DFT results

r²SCAN predicts that orthorhombic Zn2AlO2N in Cmc21 has an energy of formation of -1.67 eV/atom. r²SCAN predicts that rhombohedral Y2Th in R-3m has an energy of formation of 0.01 eV/atom. r²SCAN gives orthorhombic Sc7Ir2S2 in Imm2 an energy of formation of -1.23 eV/atom. r²SCAN predicts that orthorhombic Y2ZnS in Cmcm has an energy of formation of -1.34 eV/atom. r²SCAN gives orthorhombic W2OsB2 in Pnnm an energy of formation of -0.27 eV/atom. r2SCAN+rVV10 gives triclinic Co3Cr4(PO4)6 in P-1 an energy of formation of -2.29 eV/atom. r2SCAN+rVV10 predicts that trigonal YbMg2Bi2 in P-3m1 has an energy of formation of -0.65 eV/atom. r²SCAN predicts that orthorhombic Nb7Mo5 in Cmmm has an energy of formation of -0.08 eV/atom. r2SCAN+rVV10 gives trigonal NiAuBi2 in P-3m1 an energy of formation of -0.01 eV/atom. r2SCANh predicts that monoclinic BiScO4 in P2/c has an energy of formation of -2.13 eV/atom. r2SCAN+rVV10 gives monoclinic ordered Mg0.5Cd0.5Te0.75Se0.25 in C2 an energy of formation of -0.84 eV/atom. r²SCAN predicts that hexagonal YGa3 in P63/mmc has an energy of formation of -0.58 eV/atom. r2SCAN+rVV10 gives orthorhombic Cs2CaSe2 in Ibam an energy of formation of -1.67 eV/atom. r²SCAN predicts that orthorhombic RuSi2 in Cmce has an energy of formation of -0.57 eV/atom. Experiment gives RuSi2 (phase not stated) a formation enthalpy of -16 kcal/mol, or -0.231 eV/atom (298 K). r2SCAN+rVV10 gives K3SbSe3 in P213 an energy of formation of -1.13 eV/atom. r²SCAN gives tetragonal SrCu2S2 in I41/amd an energy of formation of -1.08 eV/atom.